DFT results

triclinic Ag4F5MoNb5O15 (P1, No. 1) was studied in r²SCAN+rVV10, where its modulus of rigidity (G) equals 33 GPa and its Young's modulus E equals 86 GPa.